Simulation summary

Formula & Case & Functional & Remark & min. d(Si–Rh), adsorbate Si to surface Rh [Å] & min. d(N–Rh), adsorbate N to surface Rh [Å] & min. d(H–Rh), adsorbate H to surface Rh [Å] & Maximum adsorption-induced Si–N bond length change [Å] & Maximum adsorption-induced Si–H bond length change [Å] & Maximum adsorption-induced C–N bond length change [Å] \\
\hline
SiH(NMe2)3 adsorbed on bare Rh(111) & associative (non-dissociative) adsorption at 1.01 nm⁻² & r2SCAN+rVV10 & partly dissociated, with a bond stretched by over 18%; at best metastable, as a reacted form is lower in r2SCAN+rVV10 & 2.29 & 2.10 & 1.69 & 0.309 & 0.249 & 0.024 \\